Crystal & Space group & System & Functional & Remark & Result \\
\hline
Ni$_{6}$Au$_{2}$NS & No. 166 & 197Au Mössbauer spectroscopy & r2SCAN meta-GGA & - & quadrupole splitting (QS) at the Au site 0.33 mm/s; zz component of the Au electric-field-gradient tensor in its principal axis system 3.11 ×10²¹ V/m²; (V$_{xx}$ − V$_{yy}$)/V$_{zz}$ at the Au site 0.00 \\
CsH$_{5}$P$_{2}$O$_{6}$ & No. 15 & holes in the valence band & HSE06 + spin-orbit coupling & The holes are so heavy that they may hop rather than move in bands, which the calculation assumes & highest power factor normalised by the relaxation time at 300 K 11 ×10¹⁰ W/(m K² s); highest power factor normalised by the relaxation time at 600 K 15 ×10¹⁰ W/(m K² s); highest power factor normalised by the relaxation time at 900 K 14 ×10¹⁰ W/(m K² s) \\
AlSe & P63mc & - & r2SCAN+rVV10 and r2SCAN & - & Frohlich constant for electrons 0.500; electron-polaron binding energy E$_{b}$ 21 meV; electron polaron mass 0.60 m_e \\
AlVO3 & P21/m & - & r2SCAN + spin-orbit coupling & - & orbital moment μ$_{L}$ of V for spins parallel to [1 0 0.01] -0.034 μB; orbital moment μ$_{L}$ of V for spins parallel to [−0.20 1 −0.68] -0.024 μB \\
IrZnIn & No. 47 & 193Ir Mössbauer spectroscopy & r2SCAN meta-GGA & - & quadrupole splitting (QS) at the Ir site -2.33 mm/s; zz component of the Ir electric-field-gradient tensor in its principal axis system -15.1 ×10²¹ V/m²; (V$_{xx}$ − V$_{yy}$)/V$_{zz}$ at the Ir site 0.03 \\
Hf4MnCo3 & Pmmm & - & r2SCAN + spin-orbit coupling & - & magnetic anisotropy constant K 0.29 MJ/m³; anisotropy energy E$_{ani}$ 0.076 meV per magnetic atom \\
Zn$_{3}$(AsO$_{4}$)$_{2}$·8H$_{2}$O & No. 12 & holes in the valence band & HSE06 + spin-orbit coupling & The holes are so heavy that they may hop rather than move in bands, which the calculation assumes & thermoelectric power at 300 K and a carrier density of 1e+18 cm⁻³ 708 μV K⁻¹; thermoelectric power at 300 K and a carrier density of 1e+19 cm⁻³ 510 μV K⁻¹; thermoelectric power at 300 K and a carrier density of 1e+20 cm⁻³ 313 μV K⁻¹; thermoelectric power at 300 K and a carrier density of 1e+21 cm⁻³ 121 μV K⁻¹ \\
Cu$_{2}$MgO$_{4}$ & No. 88 & - & GW (G0W0 from r2SCAN) & - & calculated lowest direct bandgap 1.69 eV; calculated E$_{g}$^SOC 1.60 eV; calculated minimum direct band gap with spin-orbit coupling 1.69 eV \\
MnCu$_{4}$Zn & No. 123 & - & r2SCAN + spin-orbit coupling & - & orbital contribution to the Mn magnetic moment with spins oriented along the c axis 0.013 μB; Mn orbital magnetic moment (spin quantization axis along a) 0.009 μB \\
Fm-3m ThN(100) on C2/c SrAl4O7(001) & - & - & r2SCAN+rVV10 & this method failed a lab check: work of separation & separation work 1.53 J/m² \\
MnFe & No. 74 & - & r2SCAN + spin-orbit coupling & - & magnetic anisotropy constant K 0.071 MJ/m³; anisotropy energy E$_{ani}$ 0.0057 meV per magnetic atom \\
glassy Te-Se-As (26 at.% Se and 16 at.% As, balance Te) & - & - & r2SCAN meta-GGA & - & static dielectric constant 24.454 \\